Computed values

Q: What does r2SCAN+rVV10 give for the reaction Hf-O + H2O → Hf-OH + H-O of one molecule with one Hf-O bond in amorphous Hf2Si2O5N2 (at one 2.36 Å bond picked as typical, with the attacked Hf bonded to 6 O and 1 N, and the leaving O to 3 Hf at angles of 91° and 124° to the bond, before the molecule comes) (remark: a learned potential made the glass)?
A: The Bader charge of the attacked Hf is 2.60 e and the Bader charge of the leaving O is -1.27 e.

Q: What does PBE0-D3(BJ)//ωB97X-D3(BJ) give for gaseous MoCp2Br2⁻ (doublet, in loosely held pieces, anion of: dibromobis(cyclopentadienyl)molybdenum)?
A: The electronic energy of the quartet relative to the doublet is 0.44 eV.

Task: estimate the CCSD(T)//ωB97X-D3(BJ) result for the gas-phase dissociative ionization e⁻ + TiOBr → TiBr⁺ + O + 2 e⁻ (remark: not checked against measurements; some of this molecule's thresholds have a large triples correction).
Answer: thermochemical threshold energy at 0 K 14.25 eV

Q: What does HSE06-D3(BJ)//r2SCAN+rVV10 give for the reaction C4H12NOSi* + H* → C4H13NOSi at a full inhibitor layer of bis(dimethylamino)dimethylsilane (bound by SiMe2(NMe2)2 + H* → SiC4H12N* + C2H7N; 2.1 per nm²) on amorphous SiO₂ with 4.1 OH/nm² (1.45 nm² of surface per supercell) (remark: r2SCAN+rVV10 missed its lab check on layers' densities and losses; a lower path may exist; one patch of a glass that a learned potential made; the products lie above the transition state; the slab has a lower form)?
A: The activation barrier is 1.65 eV.